Calculated properties

* W2CoRuCu3Ni (C2/m): r2SCAN (remark: doubtful: the cell and its end members may not have kept one structure) excess enthalpy over a mechanical mixture of Fmmm W2Ru2Cu3Ni and Fmmm W2Co2Cu3Ni -13.54 meV atom⁻¹